DFT results

According to RPBE//rev-vdW-DF2, adsorbed CH3C(CH3)CH3 on Ru(0001) (remark: the same calculation in rev-vdW-DF2 missed its lab check) has an energy of formation from CH4(g) and H2(g) of 3.77 eV.